Simulation summary

When a Ga vacancy with added 2 H near the interface of amorphous SiO2 on amorphous InGaZnO4 (z = 2.6 Å into amorphous InGaZnO4, with z = 0 at interface 1) is calculated with HSE06 hybrid DFT (remark: one site in one model; a metastable level; the glass itself may hold the carrier; includes a wider rearrangement of the stack; this method missed its lab check), the (+1/0) charge transition level above the VBM of amorphous InGaZnO4 is 2.44 eV and the (0/-1) charge transition level above the VBM of amorphous InGaZnO4 is 0.19 eV.